First-principles data

Calculations on the (0001) surface of Ta2Mo3 in R-3m (9.3 Å film) with r2SCAN meta-GGA yield a density of states within about 0.2 eV of the Fermi level of 1.047 states/eV per atom. With r2SCAN meta-GGA, we obtain for Mo4MgAl19 in P1 (close pair) a density of states within about 0.4 eV of the Fermi level of 0.212 states/eV per atom. Calculations on a (111) film of Nb (about 11 Å thick, with W for the outermost Nb) with TASK yield a density of states within about 0.2 eV of the Fermi level of 1.070 states/eV per atom. Calculations on a neutral Y vacancy (Vac_{Y}) in YV2Al4 in I4/mmm (28-atom supercell, elemental reference states) with r2SCAN meta-GGA yield a defect formation energy of 2.72 eV. With PET-MAD-S 1.6 (machine-learned potential), we obtain for Sb on the Se site (SbSe) in NbMoS3Se in P1 (1 out of 6) (remark: doubtful: it includes the strain energy of another functional's geometry) a substitution energy of 1.84 eV. With MS0, we obtain for a neutral Ga vacancy (VGa) (site 2 of 3) in InGa2As3 in Pmm2 (24-atom supercell, elemental reference states) (remark: doubtful: it includes the strain energy of another functional's geometry) a defect formation energy of 3.34 eV. With AM05, we obtain for the Ni2Se3(10-11) surface in R-3c (d_slab = 7.5 Å) a work function of 5.05 eV. Calculations on a sheet of TeSe2 with r2SCAN meta-GGA yield an electron affinity of 5.13 eV.